DFT results

According to ωB97M-V//ωB97X-D3(BJ), the SiFBr2 + H⁺ + 2e⁻ channel in the electron ionization of gas-phase SiHFBr2 (remark: not checked against measurements) has a 0 K thermochemical threshold energy of 17.36 eV.
At the B2GP-PLYP-D3(BJ)//ωB97X-D3(BJ) level, electron-impact dissociative attachment of CH2Br gas forming CH2 and Br⁻ (remark: not checked against measurements) shows a 0 K thermochemical threshold energy of 0.09 eV.
At the B2GP-PLYP-D3(BJ)//ωB97X-D3(BJ) level, the gas-phase dissociative electron attachment e⁻ + InO2 → InO + O⁻ (remark: not checked against measurements) shows a 0 K thermochemical threshold energy of 0.99 eV.
According to CCSD(T)//ωB97X-D3(BJ), the gas-phase dissociative electron attachment e⁻ + RhH(CO) → RhH⁻ + CO (remark: not checked against measurements; some of this molecule's thresholds have a large triples correction; spin-contaminated) has a 0 K thermochemical threshold energy of 1.19 eV.